First-principles data

LiLaO₂ [C2/m, No. 12] by PBEsol → V/N 17.5 Å³ per atom
MnFe₄Pd₅ [P2/m, No. 10] by PBEsol → V/N 13.4 Å³ per atom